Computed values

YFeAsS [P4/nmm, tetragonal], spins alternating (001) planes / SCAN / density of states N(E) averaged over approximately EF ± 0.4 eV: 0.339 states/eV per atom / maximum spin magnetic moment on a single atom: 2.374 μB
In9NiCoK [P-6m2, hexagonal], +1.2% biaxial strain in the (10-10) plane / PBE (remark: doubtful: the k-mesh, or the interpolation on it, may be too coarse) / density of states N(E) averaged over approximately EF ± 0.4 eV: 0.335 states/eV per atom
Co3Te4 [Fd-3m, cubic], +3% biaxial strain in the (001) plane, other dimensions held / r²SCAN / density of states N(E) averaged over approximately EF ± 0.4 eV: 0.619 states/eV per atom / electron spin polarization in an energy window around EF: -35.62 % / maximum spin magnetic moment on a single atom: 1.717 μB
Zr5Hf3N8 [P-6m2, hexagonal], P-6m2 order with 38% unlike pairs / optB88-vdW / density of states N(E) averaged over approximately EF ± 0.4 eV: 0.258 states/eV per atom
Co7Ge4 [P-6m2, hexagonal], +1.5% biaxial strain in the (0001) plane / LDA / density of states N(E) averaged over approximately EF ± 0.4 eV: 1.151 states/eV per atom / electron spin polarization in an energy window around EF: -25.73 % / maximum spin magnetic moment on a single atom: 0.884 μB / strain energy Es: 7.098 meV per atom / average of the two in-plane principal stresses (tension taken as positive): 6.529 GPa
VHf3Si8 [C222, orthorhombic] / PBE / density of states N(E) averaged over approximately EF ± 0.4 eV: 0.292 states/eV per atom
Zr2HfN3 [C2/m, monoclinic], -3% uniaxial strain along [001], other dimensions held / PBEsol / density of states N(E) averaged over approximately EF ± 0.4 eV: 0.304 states/eV per atom / strain energy Es: 16.78 meV per atom / axial stress under uniaxial loading (tensile positive): -15.84 GPa
PdNi3Mn4 [Im-3m, cubic], at 8 GPa / PBEsol / density of states N(E) averaged over approximately EF ± 0.4 eV: 0.819 states/eV per atom / maximum spin magnetic moment on a single atom: 3.150 μB
Ru3WO8 [Pmmm, orthorhombic] / TPSS / density of states N(E) averaged over approximately EF ± 0.4 eV: 0.715 states/eV per atom
W2GeSiO8 [Pmmm, orthorhombic] / PBE (remark: doubtful) / density of states N(E) averaged over approximately EF ± 0.4 eV: 0.332 states/eV per atom
Ca4SbNbS8 [C2/m, monoclinic] / vdW-DF-C09 (remark: doubtful: the average over energy may be far from the value at the Fermi level itself, and can even change the other way) / density of states N(E) averaged over approximately EF ± 0.4 eV: 0.205 states/eV per atom
Ti2WNbO8 [Pm, monoclinic], -1% biaxial strain in the (001) plane / LDA / density of states N(E) averaged over approximately EF ± 0.4 eV: 0.400 states/eV per atom / strain energy Es: 1.846 meV per atom / average of the two in-plane principal stresses (tension taken as positive): -2.843 GPa
Sn6Ni3Co3Mg [Cmm2, orthorhombic], +1.6% biaxial strain in the (001) plane / PBE / density of states N(E) averaged over approximately EF ± 0.4 eV: 0.594 states/eV per atom / electron spin polarization in an energy window around EF: -9.28 % / maximum spin magnetic moment on a single atom: 0.683 μB
Bi3Eu [P4/mmm, tetragonal], -1.5% biaxial strain in the (001) plane / r²SCAN / density of states N(E) averaged over approximately EF ± 0.4 eV: 0.886 states/eV per atom / maximum spin magnetic moment on a single atom: 6.878 μB
Al2Ta5TiC4 [P3m1, trigonal] / PBEsol / density of states N(E) averaged over approximately EF ± 0.4 eV: 0.274 states/eV per atom
LiAg5F6 [P-3m1, trigonal] / PBE+D4 / density of states N(E) averaged over approximately EF ± 0.4 eV: 0.077 states/eV per atom